DFT results

trigonal Sc₃SbSe₂ (P3̄m1) / r2SCAN meta-GGA / ρ_calc 5.22 g cm⁻³ / energy above the convex hull of competing phases 39 meV/atom / crystal binding energy relative to isolated atoms 4.85 eV/atom / Fermi-level density of states 0.51 per eV per atom
CuAu-ordered InGaP₂ (P4̄m2) / HSE06 hybrid DFT / volume per atom 22.9 Å³/atom
rhombohedral Y₄Sb₃S (R3̄m) / r²SCAN+rVV10 / volume per atom 27.3 Å³/atom
LiPt (P-6m2) / the Boltzmann equation for a metal (on r²SCAN's electron-phonon coupling, with PBEsol's spin-orbit correction) / electronic mean free path ℓ at T = 300 K from r²SCAN, with any spin–orbit coupling correction included 22.2 nm / phonon contribution to the electrical resistivity at 300 K at the r2SCAN level, with any spin-orbit coupling (SOC) correction included 5.45 μΩ·cm / 300 K resistivity of 8-nm-wide square nanowires from r2SCAN, corrected for spin-orbit interaction where applicable 8.2 μΩ·cm / electron transport relaxation time τtr at 300 K (Drude model, r2SCAN, incl. any SOC correction) 21.9 fs / electrical resistivity anisotropy ratio (max/min) 3.67 / ρph(300 K) along the most conductive axis 4.13 μΩ·cm
(012)-oriented orthorhombic TiSCl surface (Pmmn) / r²SCAN+rVV10 / specific surface energy 0.30 J/m2
orthorhombic PtSnTe (Pca2₁) / r²SCAN+rVV10 / heat of formation -0.58 eV/atom
NaAlSe2 (I4/mcm) / B3LYP / net spin moment 0.00 μ_B/atom
orthorhombic Mg₂GeSiN₄ (Pmn2₁) / an independent-particle absorption spectrum (r²SCAN+rVV10, shifted to HSE06's gap) / calculated absorption onset relative to the band gap 0.31 eV / birefringence Δn at 589 nm 0.049 / index of refraction n for 589 nm light 2.08